Calculated properties

We ran GGA-PBEsol on the (001) face of yttrium(III) selenide (Y<sub>2</sub>Se<sub>3</sub>) (space group Fddd) (6.0-Å-thick slab) and found that its EA is 3.3 eV.

We ran GGA-PBEsol on a (010)-oriented BiSrO<sub>2</sub>Br surface (space group P2<sub>1</sub>/m) (4.2-Å-thick slab) and found that its EA is 2.8 eV.

We ran vdW-DF3-opt1 on a (100)-oriented BiCuS<sub>2</sub> surface (space group Fdd2) (7.6-Å-thick slab) and found that its EA is 3.6 eV.

We ran GGA-PBEsol on a (11-20)-oriented CdCaPH surface (space group P6<sub>3</sub>mc) (8.4-Å-thick slab) and found that its EA is 2.9 eV.

When a (11-20)-oriented InZnMoF<sub>6</sub> surface (space group P312) (8.2-Å-thick slab) is calculated with DFT-LDA, the EA is 3.7 eV.

When the (11-20) face of scandium(III) telluride (Sc<sub>2</sub>Te<sub>3</sub>) (space group R-3) (10.6-Å-thick slab) is calculated with HISS, the EA is 4.7 eV.

When a (100)-oriented ordered Zr<sub>0.5</sub>Ti<sub>0.5</sub>O<sub>2</sub> surface (space group P-42<sub>1</sub>m) (9.4-Å-thick slab) is calculated with GGA-PBEsol, the EA is 4.5 eV.

We ran GGA-PBEsol on the (110) surface of rock-salt AgBr (space group Fm-3m) (14.0 Å film) and found that its EA is 4.8 eV. In the lab, AgBr (Fm-3m) shows an electron affinity of 3.5 eV.